DFT results

PBE+D4 run on AlGaCl6 (C2) finished: volume per atom = 22.7 Å³/atom
PBEsol+D3(BJ) run on RbLaF4 (R-3m), (11-20) surface, 8.3 Å film finished: E_surf = 0.65 J/m^2
HSE06 run on zirconium titanate(100) slab (I-4m2), slab thickness = 7.8 Å finished: EA = 3.35 eV
SevenNet-l3i5 (machine-learned potential) run on fluorite-type PtAl2 (Fm-3m), (111) surface, 13.6 Å film finished: E_surf = 1.01 J/m^2
PBEsol run on Pt3Au2Cu, (100) film, about 9 Å thick (on the ordered crystal's own axes), with Ni for the outermost Au (remark: doubtful) finished: electronic density of states near the Fermi level (within about 0.2 eV) = 1.222 states/eV per atom
MACE-MPA-0 (machine-learned potential) run on Sc2BiAlO6 (R-3) finished: B0 = 143 GPa
revPBE+D3(BJ) run on In2PSb (R3m) finished: electronic density of states near the Fermi level (within about 0.2 eV) = 0.053 states/eV per atom
rev-vdW-DF2 run on FeNiB2(010) slab (P2_1/m), slab thickness = 7.5 Å (remark: doubtful: the gap is so narrow that the bands may be crossed or inverted) finished: calculated Eg^dir = 0.181 eV